{"formula": "trigonal Ni2Al3", "sg": "P-3m1", "case": "boron interstitial (B_i), alternative low-energy site, B kicks out a host Ni atom and occupies its site, coordinated by 8 Al and 3 Ni, 0.23 Å from the nearest ideal Ni position, with host Ni displaced off-lattice", "xc": "r²SCAN", "shortest B-Al distance [Å]": 2.30, "shortest B-Ni distance [Å]": 2.44}